Simulation summary

## InCr2Se4 [I4_1/amd], aluminum atom occupying an indium lattice site (AlIn), 1 in 4
PBEsol+DMFT results
largest screened d-shell local moment in the paramagnetic phase: 3.521 μ_B
instantaneous d-shell moment (maximum over sites): 3.705 μ_B

## ordered Sn0.25Ge0.75 [C2/m], neutral germanium-site vacancy (VGe) (site 3 of 6), 32-atom cell
WC results
computed gap between the highest occupied and lowest unoccupied levels: 0.000 eV